Calculated properties

Compound  Space group  Case  Theory  Result
CaMn$_2$SbBi  P3m1  -1.6% strain applied along the [11$\bar{2}$0] axis  DFT-LDA  unit-cell edge length a 4.237 angstrom; length of lattice vector c 7.564 angstrom; ρ$_{calc}$ 6.860 g cm⁻³; mean nearest-neighbour distance 2.660 angstrom; smallest first-neighbour distance of calcium 3.080 angstrom; longest Ca–neighbour distance in the first coordination sphere 3.154 angstrom
YbGePCl  R3m  biaxial ε$_∥$ = +1.6%, (0001) plane  rev-vdW-DF2  unit-cell edge length a 3.872 angstrom; length of lattice vector c 22.34 angstrom; ρ$_{calc}$ 5.358 g cm⁻³; mean nearest-neighbour distance 2.627 angstrom; smallest first-neighbour distance of ytterbium 2.697 angstrom; longest Yb–neighbour distance in the first coordination sphere 2.861 angstrom
Ca$_3$PtVO$_6$  R$\bar{3}$c  -  PBE+U  unit-cell edge length a 9.286 angstrom; length of lattice vector c 11.20 angstrom
InGaAlN$_3$  Imm2  -  DFT (PBEsol)  unit-cell edge length a 3.256 angstrom; b lattice parameter 3.258 angstrom; length of lattice vector c 13.90 angstrom; ρ$_{calc}$ 5.712 g cm⁻³; mean nearest-neighbour distance 1.964 angstrom